compound; symmetry; method; result
Ta₆W₃Ru; P2₁/m, No. 11; r²SCAN; "mean Bader basin volume (Ta) 15.2 Å³; mean Bader basin volume (W) 19.0 Å³; mean Bader basin volume (Ru) 19.3 Å³"
CaLa₃Ru; P1, No. 1; r²SCAN; "mean Bader basin volume (Ca) 23.3 Å³; mean Bader basin volume (La) 40.6 Å³; mean Bader basin volume (Ru) 33.2 Å³"
Sr₂LaYSe₄; P2/m, No. 10; r2SCAN+rVV10; "mean Bader basin volume (Sr) 19.2 Å³; mean Bader basin volume (La) 23.2 Å³; mean Bader basin volume (Y) 16.8 Å³; mean Bader basin volume (Se) 35.9 Å³"
NaPdPSe₄; I4/mcm, No. 140; r2SCAN+rVV10; "mean Bader basin volume (Na) 10.2 Å³; mean Bader basin volume (Pd) 22.9 Å³; mean Bader basin volume (P) 14.4 Å³; mean Bader basin volume (Se) 32.3 Å³"
BaRh4Si4; I4/m; r²SCAN; "mean Bader basin volume (Ba) 25.2 Å³; mean Bader basin volume (Rh) 20.3 Å³; mean Bader basin volume (Si) 12.6 Å³"
LiAg₂Ge; Fm3̄m, No. 225; r²SCAN; "mean Bader basin volume (Li) 3.5 Å³; mean Bader basin volume (Ag) 20.7 Å³; mean Bader basin volume (Ge) 19.4 Å³"
La₈GeAs₃Te₄; R3̄m, No. 166; r2SCAN+rVV10; "mean Bader basin volume (La) 23.9 Å³; mean Bader basin volume (Ge) 37.0 Å³; mean Bader basin volume (As) 36.1 Å³; mean Bader basin volume (Te) 42.6 Å³"
Sc2RuIn; P4/mmm; r²SCAN; "mean Bader basin volume (Sc) 11.3 Å³; mean Bader basin volume (Ru) 25.9 Å³; mean Bader basin volume (In) 28.7 Å³"
Sr₅P₂; C2/c, No. 15; r2SCAN+rVV10; "mean Bader basin volume (Sr) 30.3 Å³; mean Bader basin volume (P) 44.6 Å³"
YCoSi; P4/nmm, No. 129; r²SCAN; "mean Bader basin volume (Y) 16.6 Å³; mean Bader basin volume (Co) 13.9 Å³; mean Bader basin volume (Si) 22.2 Å³"
LiNb₂OTe₄Cl₁₀; P1, No. 1; r2SCAN+rVV10; "mean Bader basin volume (Li) 3.6 Å³; mean Bader basin volume (Nb) 10.6 Å³; mean Bader basin volume (O) 14.3 Å³; mean Bader basin volume (Te) 36.1 Å³; mean Bader basin volume (Cl) 29.2 Å³"
Gd₂HfO₅; Pnma, No. 62; r²SCAN; "mean Bader basin volume (Gd) 14.7 Å³; mean Bader basin volume (Hf) 11.6 Å³; mean Bader basin volume (O) 15.3 Å³"